DFT results

TaNbAs2 [Imm2, orthorhombic] (biaxial ε_∥ = +0.8%, (100) plane) was studied in r²SCAN, where its longest As bond length in the first coordination shell equals 2.632 Å and its relative change in the (100) interplanar spacing equals -0.679 %.
Mg2STe [Cm, monoclinic] was studied in r²SCAN, where its formation energy per atom equals -1.30 eV/atom.
TiVO4 [Cmmm] was studied in optB88-vdW, where its density of states N(E) averaged over approximately E_F ± 0.2 eV equals 0.466 states/eV per atom, its spin polarization ratio near the Fermi energy equals 99.04 % and its largest atomic spin magnetic moment equals 0.914 μ_B.
Within PBEsol, TaVNb2O10 [Cm] (at 2.5 GPa) is found to have a mean atomic volume of 12.9 Å3/atom.